Formula	Space group	Case	Theory	E_f [eV]
HfZrN2	P-1, No. 2	neutral nitrogen-site vacancy (next to 4 Hf and 2 Zr), 32-atom host supercell, chemical potentials taken from the elemental phases	SevenNet-l3i5 (machine-learned potential)	3.22